First-principles data

compound  system  functional  remark  result
a-InGaO (In:Ga = 1:2)  In atom (with a share of the trapped electrons; neighbours O at 2.19, 2.20 and 2.46 Å; nearest metal In at 3.01 Å; 2.85 Å from the defect) at interstitial H (charge -1; as a hydroxyl; nearest metals Ga at 2.5 Å, Ga at 2.6 Å, In at 2.9 Å, In at 3.1 Å and Ga at 3.3 Å)  r²SCAN ΔSCF  not checked against measurements; a learned potential made the glass; it may ionize in a larger cell; metals trap two of the electrons, and in HSE06 such forms are almost never as stable as charge +1; without the cell's charged background, about 0.2 eV higher per unit of positive charge  In 3d core-level binding energy shift relative to the In average in the defect-free film -0.69 eV
amorphous In-Ga-Zn oxide (In:Ga:Zn = 4:1:1)  In atom (neighbours O at 2.13, 2.15, 2.16, 2.16 and 2.22 Å; H at 2.01 Å; nearest metal In at 3.19 Å; 2.01 Å from the defect) at an O vacancy holding one H (charge -1; as H on metal; the missing O was bonded to 3 In; nearest metals In at 2.0 Å, In at 2.1 Å, In at 2.3 Å, In at 3.1 Å and In at 3.3 Å)  HSE06 ΔSCF on r²SCAN geometries  not checked against measurements; a learned potential made the glass; metals trap two of the electrons, and in HSE06 such forms are almost never as stable as charge +1; includes a lasting rearrangement of the glass; without the cell's charged background, about 0.2 eV higher per unit of positive charge  In 3d core-level binding energy shift relative to the In average in the defect-free film -0.03 eV
amorphous InGaZnO$_{4}$ generated with a cooling rate of 270 K/ps  metal with a share of the trapped electrons at interstitial H (charge -1; with two electrons trapped on metals)  r²SCAN ΔSCF  not checked against measurements; a learned potential made the glass; without the cell's charged background, about 0.2 eV higher per unit of positive charge; some sites may ionize in a larger cell; some sites aren't minima in HSE06; some sites include a lasting rearrangement of the glass; most sites are probably less stable than at charge +1  avg. ΔBE(In 3d) (38 In sites, vs. mean In BE of the defect-free film) -0.42 eV; minimum In 3d core-level binding-energy shift over 38 In sites (relative to the In mean in the defect-free film) -0.85 eV; In 3d binding energy minus its mean over In atoms in the defect-free film, highest of 38 sites where the atom in question is In 0.08 eV; In 3d core-level shift (CLS) averaged over the 18 sites with 4 O as bonded neighbours and referenced to the mean In binding energy in the defect-free film -0.46 eV